When Na2Ta2Se3S in P3m1 (+2% biaxial strain in the (0001) plane) is calculated with HSE06, the average electron effective mass is 0.51 m_0.